Calculated properties

When the (110) surface of Hg2SeTe in Pmc21 (11.6 Å film) is calculated with HSEsol, the electron affinity is 4.66 eV.

When Ta₂NbCN₂ (010) in Amm2 (13.7 Å thick film) is calculated with r2SCAN meta-GGA, the calculated VBM–CBM gap is 0.00 eV.

When Si_C in Lu₆ZnSnC₂ in P4/mmm (substitution level 1/6) is calculated with DFT (PBEsol), the lattice parameter a is 4.757 Å, the unit-cell parameter c is 9.522 Å, the avg. dopant–NN distance (6 neighbors) is 2.564 Å and the volumetric strain based on volume per atom is 4.707 %.

When a film, in (001) orientation, of TaC (approx. thickness 11 Å, V instead of the outermost Ta) is calculated with DFT (PBEsol), the work function φ is 4.45 eV.

When MgZn3O4 in Cm is calculated with DFT (PBE), the formation enthalpy is -1.72 eV atom⁻¹.

When BaSrCu₄B₄O₁₂ in I422 is calculated with DFT (PBE) (remark: not the ground state; doubtful), the magnetization M is 0.18 μB per atom.

We ran r2SCAN meta-GGA on ZrWN₂ (11-20) in P-6m2 (5.5 Å thick film) (remark: doubtful: it includes the strain energy of another functional's geometry) and found that its surface energy σ is 0.76 J/m^2.

We ran PET-MAD-S 1.6 (machine-learned potential) on Cd₃HgMgTe₅ in Cm and found that its V/N is 35.0 Å3/atom.

We ran r2SCAN+D3(BJ) on a 2D sheet of rhombohedral Sb₂Se₃ (3-layer) and found that its electron affinity is 4.87 eV. When Sb2Se3 (Pnma) is measured, the electron affinity is 4.15 eV.

We ran r2SCAN meta-GGA on a neutral As vacancy (site 5 of 6) in GaAlAs2 in P3m1 (36-atom cell) and found that its avg. 1NN radial relaxation around the defect (+ outward, − inward) is -0.219 Å and its largest displacement magnitude among host-lattice atoms is 0.297 Å.

When V_Zn[0] (next to 4 Te) in Zn₅SSe₂Te₂ in Cm (30-atom supercell) is calculated with WC (remark: doubtful), the total spin moment per cell is 0.091 μ_B.

When S_Ga[0] in β-GaS (32-atom host supercell, S-rich regime) is calculated with PBE+D3(BJ), the defect formation enthalpy ΔH_f is 1.11 eV.

We ran LDA (VWN) on alpha′-Ag₃In (111) (4.9 Å thick film) (remark: doubtful) and found that its electronic DOS in a window of about ±0.2 eV centered on the Fermi energy is 0.303 states/eV per atom.

We ran DFT (PBE) on RbKBa3Sr3 in Pm and found that its electronic DOS in a window of about ±0.4 eV centered on the Fermi energy is 1.437 states/eV per atom.

We ran DFT (PBE) on Liᵢ[0] in ZnSiN₂ in R3m (28-site supercell, all Δμ = 0 relative to the elemental phases) and found that its defect formation enthalpy ΔH_f is 0.53 eV.

We ran PW91 on Nb₄MnC₂S₄ in P2/m and found that its electronic DOS in a window of about ±0.4 eV centered on the Fermi energy is 0.447 states/eV per atom, its spin polarization around the Fermi energy is -13.64 % and its highest spin magnetic moment among all atomic sites is 1.542 μ_B.